At the DD-PBE0 on HSE06 geometries level, Cl_i in Si (charge 0, spin 1/2, about C2 symmetry, nucleus: Si with 4 Si at 2.35 to 2.36 Å, 4.46 Å from the atom with the most spin, mean of 2 alike) (remark: the cell is far too small for this state; sensitive to the k-mesh; rough, as it's sensitive to the k-mesh; the isotropic part lacks core polarization) shows an isotropic part of the ²⁹Si hyperfine tensor of -14.1 MHz and an anisotropic HF interaction constant b for ²⁹Si (defined by A∥ = a + 2b) of -0.31 MHz.
According to HSE06 on r2SCAN geometries, an O atom (bonded to 1 In, 1 Ga and 2 Zn; 3.09 Å from the defect) at an O vacancy (charge 0; the missing O was bonded to 3 In and 1 Zn; nearest metals In at 1.9 Å, Zn at 1.9 Å, In at 2.1 Å, In at 3.2 Å and Zn at 3.5 Å) in amorphous indium gallium zinc oxide with an atomic ratio of In:Ga:Zn = 3:2:1 (remark: such values missed their lab check; a learned potential made the glass; it may ionize in a larger cell) has a ¹⁷O quadrupolar coupling constant C_Q of 2.55 MHz.
At the PBEsol ΔSCF on r2SCAN+rVV10 geometries level, a Mo atom (in MoO2; bonded to 2 O, and to 3 O of the surface) of the adsorbed product of the step O-H* + O-MoO2Cl* → (O)2MoO2* + HCl (earlier: MoO2Cl2 binds at O-H and loses Cl as HCl) on hydroxylated m-HfO2(001) at a bridging OH coverage of 7.6 nm⁻² (at a coverage of 0.95/nm²) (remark: its lab check passed, but had no case like this; its calibration, in a metal, may not carry over; the product may have lower forms; less sure, as electrons probably drifted into a level that the hole pulls down; functionals disagree widely; less sure for a transition metal in a compound) shows a Mo 3d5/2 BE (vs. E_vac of the adsorbate-free surface, one-point calibration to experiment) of 236.94 eV.
At the PBEsol ΔSCF on r2SCAN+rVV10 geometries level, an N atom (bonded to P and 3 In of the surface) of reacted NF3 (split into N (on In and P), 2 × F (on P) and F (on In)) on clean InP(110) (at a coverage of 0.68/nm²) (remark: not checked against measurements; other products may be lower) shows a nitrogen 1s core-electron binding energy shift (ΔCEBE) from N bonded to 3 F in gaseous NF3 of -11.92 eV.
At the RPBE//r2SCAN+rVV10 level, the etch step (*Ge)GeHCl2 + HCl(g) → *GeH + GeHCl3(g) (HCl breaking the last Ge-Ge back bond) on hydrogen-terminated germanium (111) with one Ge-H bond per top-layer atom (lateral cell size: 1.25 nm²) (remark: r2SCAN+rVV10 missed its lab check on barriers; a lower path may exist) shows an activation energy from the adsorbed state of 1.97 eV, a barrier height relative to the separated reactants of 2.00 eV and an E(TS) − E(adsorbed products) of 2.09 eV.
At the G0W0@ωB97X-D3(BJ)//ωB97X-D3(BJ) level, gaseous SiF2(NCO) (name: difluoro(isocyanato)silicon) (remark: not checked against measurements) shows a BE of occupied level 13 (levels counted from the highest, degeneracies grouped) of 21.2 eV, a BE of occupied level 14 (levels counted from the highest, degeneracies grouped) of 29.9 eV, a BE of occupied level 15 (levels counted from the highest, degeneracies grouped) of 34.9 eV, a BE of occupied level 16 (levels counted from the highest, degeneracies grouped) of 37.8 eV and a BE of occupied level 17 (levels counted from the highest, degeneracies grouped) of 38.3 eV.
According to rev-vdW-DF2, cyclo[C(CH3)CH2CH2CH2CH2]* + * → cyclo[C(CH3)CH2CH2CH2CH]* + H* on Al-terminated ZrAl3(110) in the D0_23 structure has a stretched C-H bond length in the TS geometry (bond breaking) of 1.61 Å, a magnitude of the imaginary vibrational wavenumber at the saddle point, slab kept rigid of 808 cm-1, a total net Bader charge of the adsorbed species in the TS geometry of -0.85 e and an E_ZPE(TS) − E_ZPE(IS) of -0.17 eV.
According to HSE06, a B_Ge-F_i pair in zincblende SiGe (an ordered alloy, charge -1, spin 1/2, about Cs symmetry, nucleus: B with 4 Si at 2.02 to 2.09 Å, part of the defect, 4.92 Å from the atom with the most spin) (remark: this charge is never the stable one; probably depends on the cell's size; in a test radical the isotropic part was over 25% off the all-electron value) has an a_iso(¹¹B) of -0.11 MHz and an axial part b of the boron-11 hyperfine tensor (where A∥ = a + 2b) of 0.18 MHz.